* reaction of aqueous [Ba(H2O)9]2+ with Cl- to form [BaCl(H2O)7]+ and 2 H2O: r²SCAN-D4/SMD//B3LYP-D4 with 12 explicit outer waters (remark: the same calculation in ωB97M-V/SMD missed its lab check; the method's mean absolute error on like measurements is 1.9 log units; a structure keeps a stray imaginary mode) log10 of the complex formation constant at 25 °C -2.5
* substitution of NH3 for H2O in aqueous [Fe(H2O)6]²⁺ to form [Fe(NH3)(H2O)5]²⁺: LC-ωPBE-D3(BJ)/SMD//B3LYP-D4 with no outer waters (remark: the same calculation in ωB97M-V/SMD missed its lab check; the method's mean absolute error on like measurements is 8.8 log units) log10 of the complex formation constant at 25 °C 5.4
* formation of [Co(NO2)(H2O)4]⁺ from [Co(H2O)6]²⁺ and NO2⁻ with release of 2 H2O in aqueous solution, ligand, in any protonation state: nitrite: r²SCAN-D4/SMD//B3LYP-D4 with no outer waters (remark: the same calculation in ωB97M-V/SMD missed its lab check; the method's mean absolute error on like measurements is 8.8 log units) log10 of the complex formation constant at 25 °C 5.6
* reaction of [Co(NH3)4(H2O)2]³⁺ with NH3 in water to yield [Co(NH3)5(H2O)]³⁺ and H2O: r²SCAN-D4/SMD//B3LYP-D4 with no outer waters (remark: the same calculation in ωB97M-V/SMD missed its lab check; the method's mean absolute error on like measurements is 8.8 log units) log10 of the complex formation constant at 25 °C 9.0
* reaction of [In(NH3)3(H2O)3]³⁺ with NH3 in water to yield [In(NH3)4(H2O)2]³⁺ and H2O: ωB97M-V/SMD//B3LYP-D4 with 12 explicit outer waters (remark: this method missed its lab check; the method's mean absolute error on like measurements is 1.8 log units) log10 of the complex formation constant at 25 °C 5.4, ΔG° of reaction at 25 °C -30.9 kJ mol⁻¹
* aqueous equilibrium [La(H2O)9]³⁺ + C6H5O7³⁻ ⇌ [La(C6H5O7)(H2O)6] + 3 H2O, ligand, in any protonation state: citrate: ωB97M-V/SMD//B3LYP-D4 with 12 explicit outer waters (remark: this method missed its lab check; the method's mean absolute error on like measurements is 1.8 log units) log10 of the complex formation constant at 25 °C 9.5, ΔG° of reaction at 25 °C -54.0 kJ mol⁻¹
* the aqueous equilibrium [PbF3]⁻ + F⁻ ⇌ [PbF4]²⁻: LC-ωPBE-D3(BJ)/SMD//B3LYP-D4 with no outer waters (remark: the same calculation in ωB97M-V/SMD missed its lab check; the method's mean absolute error on like measurements is 8.8 log units) log10 of the complex formation constant at 25 °C -0.1
* association of the [Cu(H2O)6]²⁺ and C6H5O7³⁻ ions in water to form [Cu(C6H5O7)(H2O)3]⁻ with loss of 3 H2O, ligand, in any protonation state: citrate: r²SCAN-D4/SMD//B3LYP-D4 with 12 explicit outer waters (remark: the same calculation in ωB97M-V/SMD missed its lab check; the method's mean absolute error on like measurements is 1.9 log units) log10 of the complex formation constant at 25 °C 15.4
* aqueous complexation reaction [Ga(H2O)6]³⁺ + C3H6NO2⁻ = [Ga(C3H6NO2)(H2O)4]²⁺ + 2 H2O, ligand, in any protonation state: L-alaninate: r²SCAN-D4/SMD//B3LYP-D4 with no outer waters (remark: the same calculation in ωB97M-V/SMD missed its lab check; the method's mean absolute error on like measurements is 8.8 log units) log10 of the complex formation constant at 25 °C 22.1
* substitution of NH3 for H2O in aqueous [Co(NH3)(H2O)5]²⁺ to form [Co(NH3)2(H2O)4]²⁺: ωB97M-V/C-PCM//B3LYP-D4 with no outer waters (remark: the same calculation in ωB97M-V/SMD missed its lab check) log10 of the complex formation constant at 25 °C 3.8
* conversion of aqueous [Cu(H2PO4)(H2O)4]⁺ and H2PO4⁻ into dissolved [Cu(H2PO4)2(H2O)3] plus H2O, ligand, in any protonation state: phosphate: PBE0-D3(BJ)/SMD//B3LYP-D4 with 12 explicit outer waters (remark: the same calculation in ωB97M-V/SMD missed its lab check; the method's mean absolute error on like measurements is 2.2 log units) log10 of the complex formation constant at 25 °C 5.0
* reaction of [Ru(H2O)6]³⁺ with NO2⁻ in water to give [Ru(NO2)(H2O)5]²⁺ and H2O, ligand, in any protonation state: nitrite: ωB97M-V/C-PCM//B3LYP-D4 with no outer waters (remark: the same calculation in ωB97M-V/SMD missed its lab check) log10 of the complex formation constant at 25 °C 21.5
* reaction of [Ru(H2O)6]³⁺ with CHN4⁻ in water to give [Ru(CH2N4)(OH)(H2O)4]²⁺ and H2O, ligand, in any protonation state: tetrazolate: PBE0-D3(BJ)/SMD//B3LYP-D4 with 12 explicit outer waters (remark: the same calculation in ωB97M-V/SMD missed its lab check; the method's mean absolute error on like measurements is 2.2 log units) log10 of the complex formation constant at 25 °C 11.7
* substitution of F⁻ for H2O in [CeF3(H2O)5]⁺ to form [CeF4(H2O)4] in aqueous solution: ωB97M-V/SMD//B3LYP-D4 with no outer waters (remark: this method missed its lab check; the method's mean absolute error on like measurements is 8.1 log units) log10 of the complex formation constant at 25 °C 18.2, ΔG° of reaction at 25 °C -103.8 kJ mol⁻¹
* reaction of [Ga(H2O)6]³⁺ with CHN4⁻ in water to give [Ga(CHN4)(H2O)5]²⁺ and H2O, ligand, in any protonation state: tetrazolate: ωB97M-V/SMD//B3LYP-D4 with 12 explicit outer waters (remark: this method missed its lab check; the method's mean absolute error on like measurements is 1.8 log units) log10 of the complex formation constant at 25 °C 3.9, ΔG° of reaction at 25 °C -22.3 kJ mol⁻¹
* aqueous ligand substitution [SbF4(H2O)]⁻ + F⁻ → [SbF5]²⁻ + H2O: PBE0-D3(BJ)/SMD//B3LYP-D4 with no outer waters (remark: the same calculation in ωB97M-V/SMD missed its lab check; the method's mean absolute error on like measurements is 8.8 log units) log10 of the complex formation constant at 25 °C 8.4
* reaction of [Cr(H2O)6]³⁺ with C2H2N3⁻ in water to give [Cr(C2H3N3)(OH)(H2O)4]²⁺ and H2O, ligand, in any protonation state: 1,2,4-triazole: LC-ωPBE-D3(BJ)/SMD//B3LYP-D4 with no outer waters (remark: the same calculation in ωB97M-V/SMD missed its lab check; the method's mean absolute error on like measurements is 8.8 log units) log10 of the complex formation constant at 25 °C 23.5
* the aqueous equilibrium [Co(H2O)6]³⁺ + H2PO4⁻ ⇌ [Co(H2PO4)(H2O)5]²⁺ + H2O, ligand, in any protonation state: phosphate: ωB97M-V/SMD//B3LYP-D4 with no outer waters (remark: this method missed its lab check; the method's mean absolute error on like measurements is 8.1 log units) log10 of the complex formation constant at 25 °C 12.2, ΔG° of reaction at 25 °C -69.7 kJ mol⁻¹
* reaction of [Cr(H2O)6]³⁺ with C6H5N3 in water to yield [Cr(C6H5N3)(H2O)5]³⁺ and H2O, ligand, in any protonation state: benzotriazole: ωB97M-V/SMD//B3LYP-D4 with 12 explicit outer waters (remark: this method missed its lab check; the method's mean absolute error on like measurements is 1.8 log units) log10 of the complex formation constant at 25 °C 1.0, ΔG° of reaction at 25 °C -5.8 kJ mol⁻¹
* ligand exchange [Fe(H2O)6]²⁺ + C2H6O7P2²⁻ ⇄ [Fe(C2H6O7P2)(H2O)4]⁰ + 2 H2O in aqueous medium, ligand, in any protonation state: 1-hydroxyethane-1,1-diphosphonate: ωB97M-V/SMD//B3LYP-D4 with 12 explicit outer waters (remark: this method missed its lab check; the method's mean absolute error on like measurements is 1.8 log units) log10 of the complex formation constant at 25 °C 6.0, ΔG° of reaction at 25 °C -34.2 kJ mol⁻¹
* the aqueous equilibrium [Zn(H2O)6]²⁺ + C2H3O3⁻ ⇌ [Zn(C2H3O3)(H2O)4]⁺ + 2 H2O, ligand, in any protonation state: glycolate: ωB97M-V/C-PCM//B3LYP-D4 with no outer waters (remark: the same calculation in ωB97M-V/SMD missed its lab check) log10 of the complex formation constant at 25 °C 7.7
* binding of C7H3NO4²⁻ to [Ru(H2O)6]³⁺ in water to give [Ru(C7H3NO4)(H2O)3]⁺ and 3 H2O, ligand, in any protonation state: dipicolinate: ωB97M-V/SMD//B3LYP-D4 with 12 explicit outer waters (remark: this method missed its lab check; the method's mean absolute error on like measurements is 1.8 log units; a structure keeps a stray imaginary mode) log10 of the complex formation constant at 25 °C 17.1, ΔG° of reaction at 25 °C -97.7 kJ mol⁻¹
* the aqueous equilibrium [Al(H2O)6]³⁺ + C6H15NO3 ⇌ [Al(C6H16NO3)(OH)(H2O)4]³⁺ + H2O, ligand, in any protonation state: triethanolamine: r²SCAN-D4/SMD//B3LYP-D4 with 12 explicit outer waters (remark: the same calculation in ωB97M-V/SMD missed its lab check; the method's mean absolute error on like measurements is 1.9 log units) log10 of the complex formation constant at 25 °C 4.5
* reaction [FeCl5(H2O)]²⁻ + Cl⁻ ⇌ [FeCl6]³⁻ + H2O in aqueous solution: r²SCAN-D4/SMD//B3LYP-D4 with no outer waters (remark: the same calculation in ωB97M-V/SMD missed its lab check; the method's mean absolute error on like measurements is 8.8 log units) log10 of the complex formation constant at 25 °C -5.3
* formation of [Zn(C3H6NO2)(H2O)4]⁺ from [Zn(H2O)6]²⁺ and C3H6NO2⁻ with release of 2 H2O in aqueous solution, ligand, in any protonation state: L-alaninate: r²SCAN-D4/SMD//B3LYP-D4 with 12 explicit outer waters (remark: the same calculation in ωB97M-V/SMD missed its lab check; the method's mean absolute error on like measurements is 1.9 log units) log10 of the complex formation constant at 25 °C 7.1
* the aqueous equilibrium [Ni(H2O)6]²⁺ + CH4N2S ⇌ [Ni(CH4N2S)(H2O)5]²⁺ + H2O, ligand, in any protonation state: thiourea: ωB97M-V/C-PCM//B3LYP-D4 with no outer waters (remark: the same calculation in ωB97M-V/SMD missed its lab check) log10 of the complex formation constant at 25 °C 0.7
* aqueous equilibrium [In(H2O)6]³⁺ + C10H12N2O8⁴⁻ ⇌ [In(C10H12N2O8)(H2O)2]⁻ + 4 H2O, ligand, in any protonation state: ethylenediaminetetraacetate: ωB97M-V/SMD//B3LYP-D4 with 12 explicit outer waters (remark: this method missed its lab check; the method's mean absolute error on like measurements is 1.8 log units) log10 of the complex formation constant at 25 °C 40.3, ΔG° of reaction at 25 °C -229.8 kJ mol⁻¹
* complexation equilibrium [Pt(H2O)4]²⁺ + C6H4N3⁻ ⇌ [Pt(C6H5N3)(OH)(H2O)2]⁺ + H2O in water, ligand, in any protonation state: benzotriazole: PBE0-D3(BJ)/SMD//B3LYP-D4 with no outer waters (remark: the same calculation in ωB97M-V/SMD missed its lab check; the method's mean absolute error on like measurements is 8.8 log units) log10 of the complex formation constant at 25 °C 27.3
* aqueous complexation reaction [Sc(H2O)7]³⁺ + NO3⁻ = [Sc(NO3)(H2O)5]²⁺ + 2 H2O, ligand, in any protonation state: nitrate: ωB97M-V/SMD//B3LYP-D4 with 12 explicit outer waters plus a DLPNO-CCSD(T) correction found without them (remark: the same calculation in ωB97M-V/SMD missed its lab check; the method's mean absolute error on like measurements is 2.3 log units; a species may have a lower form) log10 of the complex formation constant at 25 °C 4.9
* aqueous equilibrium [Cu(H2O)4]⁺ + SO4²⁻ ⇌ [Cu(SO4)(H2O)3]⁻ + H2O, ligand, in any protonation state: sulfate: LC-ωPBE-D3(BJ)/SMD//B3LYP-D4 with no outer waters (remark: the same calculation in ωB97M-V/SMD missed its lab check; the method's mean absolute error on like measurements is 8.8 log units) log10 of the complex formation constant at 25 °C 6.8
* binding of C2O4²⁻ to [Bi(H2O)8]³⁺ in water to give [Bi(C2O4)(H2O)6]⁺ and 2 H2O, ligand, in any protonation state: oxalate: DLPNO-CCSD(T)/CBS//B3LYP-D4 plus ωB97M-V/SMD solvation with no outer waters (remark: the same calculation in ωB97M-V/SMD missed its lab check; the method's mean absolute error on like measurements is 9.5 log units) log10 of the complex formation constant at 25 °C 24.2
* the aqueous equilibrium [RuF5(H2O)]²⁻ + F⁻ ⇌ [RuF6]³⁻ + H2O: ωB97M-V/SMD//B3LYP-D4 with 12 explicit outer waters (remark: this method missed its lab check; the method's mean absolute error on like measurements is 1.8 log units) log10 of the complex formation constant at 25 °C -4.7, ΔG° of reaction at 25 °C 26.7 kJ mol⁻¹